Calculated properties

PBE gives orthorhombic NaLiO8Cl2 (Amm2, No. 38) (+2.4% biaxial strain in the (100) plane) a strain energy per atom of 0.352 meV/atom and an average in-plane normal stress (+ tensile, − compressive) of 0.512 GPa.
PBEsol predicts that orthorhombic HFeO2 (Cmcm, No. 63) (started as C2/m) has a density of states within about 0.2 eV of the Fermi energy of 0.645 states/eV per atom, a spin polarization near the Fermi level of -16.92 %, a largest local magnetic moment (spin contribution) of 3.265 μB and an energy per atom referenced to the Pnma structure of 93.10 meV/atom. In experiments on HFeO2 (goethite, Pnma), the ordered moment is 3.8 μB (for Fe).
PBE predicts that monoclinic Zn4SSe3 (Cm, No. 8) has an enthalpy of formation of -0.72 eV per atom.
PBEsol gives hexagonal Y2MnFeO6 (P-6m2, No. 187) (at 16 GPa) (remark: not the ground state) a volumetric change of -8.313 %.